Computed values

| formula | space group | functional | result |
|---|---|---|---|
| Rb2NpI5Cl | I4mm | r2SCAN+U | sizes of spin moments (with spin-orbit coupling, Np) 2.82 μB |
| FePdAgAu | #99 | r²SCAN | sizes of spin moments (with spin-orbit coupling, Fe) 3.31 μB; sizes of spin moments (with spin-orbit coupling, Pd) 0.27 μB; net spin moment (with spin-orbit coupling) 3.50 μB per formula unit |
| Mg2InNpO6 | R3 | r²SCAN | sizes of spin moments (with spin-orbit coupling, Np) 1.63 μB; net spin moment (with spin-orbit coupling) 1.79 μB per formula unit |
| Tl2MnGeF6 | #225 | r2SCAN+U | sizes of spin moments (with spin-orbit coupling, Mn) 4.24 μB |
| FeNi3Pt4 | I4/mmm | r²SCAN | sizes of spin moments (with spin-orbit coupling, Fe) 3.42 μB; sizes of spin moments (with spin-orbit coupling, Ni) 0.96 μB; sizes of spin moments (with spin-orbit coupling, Pt) 0.39 μB; net spin moment (with spin-orbit coupling) 7.51 μB per formula unit |
| PbCe2Br8 | #12 | r2SCAN+rVV10 | sizes of spin moments (with spin-orbit coupling, Ce) 0.99 μB |
| LiNpClF4 | #12 | r²SCAN | sizes of spin moments (with spin-orbit coupling, Np) 2.40 μB; net spin moment (with spin-orbit coupling) 2.87 μB per formula unit |
| RhOsO4 | #65 | r²SCAN | sizes of spin moments (with spin-orbit coupling, Os) 0.19 μB |